Calculated properties

| crystal | system | theory | result |
|---|---|---|---|
| the transition state of the gas-phase protolysis Ti(CH3)2Cp2 + HCl → Ti(CH3)2CpCl + CpH | singlet path | ωB97X-D3(BJ) | H-C distance (forming bond) 1.20 Å; H-C Mayer bond order (forming bond) 0.62 |
| Sn(CH<sub>3</sub>)<sub>4</sub> + HBr → Sn(CH<sub>3</sub>)<sub>3</sub>Br + CH<sub>4</sub> protolysis transition state in the gas phase | singlet PES | ωB97X-D3(BJ) | H-C distance (forming bond) 1.39 Å; H-C Mayer bond order (forming bond) 0.38 |
| the transition state of the gas-phase protolysis TaCp(CO)4 + HBr → TaBr(CO)4 + CpH | singlet path | ωB97X-D3(BJ) | H-C distance (forming bond) 1.22 Å; H-C Mayer bond order (forming bond) 0.61 |
| AlH(CH<sub>3</sub>)(OH)···H<sub>2</sub>O precursor complex on the gas-phase protolysis pathway to AlH(OH)<sub>2</sub> + CH<sub>4</sub> | multiplicity: singlet | ωB97X-D3(BJ) | H-C distance (bond that the reaction forms) 3.68 Å; H-C Mayer bond order (bond that the reaction forms) 0.00 |
| Si(CH<sub>3</sub>)(NH<sub>2</sub>)<sub>3</sub> + NH<sub>3</sub> → Si(NH<sub>2</sub>)<sub>4</sub> + CH<sub>4</sub> protolysis transition state in the gas phase | singlet PES | ωB97X-D3(BJ) | H-C distance (forming bond) 1.60 Å; H-C Mayer bond order (forming bond) 0.37 |